Simulation summary

Calculations on BaAu3In4 (space group P4/mmm) with r2SCAN meta-GGA yield a reflection dip wavelength λ_dip of 720 nm and a reflectance R(λ_dip) of 64 %.
Calculations on L12 Mg3In with r2SCAN meta-GGA yield a reflection dip wavelength λ_dip of 530 nm and a reflectance R(λ_dip) of 79 %.
With r2SCAN+rVV10, we obtain for RbAg2Br4 (space group P4_2/mmc) a reflection dip wavelength λ_dip of 530 nm and a reflectance R(λ_dip) of 3 %.
With r2SCAN meta-GGA, we obtain for Ca2MgPd3Sb4 (space group P-4m2) a reflection dip wavelength λ_dip of 590 nm and a reflectance R(λ_dip) of 31 %.
With r2SCAN meta-GGA, we obtain for LaSc2O4 (space group Cmcm) a reflection dip wavelength λ_dip of 550 nm and a reflectance R(λ_dip) of 5 %.
With r2SCAN meta-GGA, we obtain for Hf4Fe5Al (space group P4/mmm) a reflection dip wavelength λ_dip of 450 nm and a reflectance R(λ_dip) of 48 %.
With r2SCAN meta-GGA, we obtain for Tc2As3 (space group P-1) a reflection dip wavelength λ_dip of 520 nm and a reflectance R(λ_dip) of 45 %.
Calculations on AcPt2Pb (space group Pmma) with r2SCAN meta-GGA yield a reflection dip wavelength λ_dip of 390 nm and a reflectance R(λ_dip) of 44 %.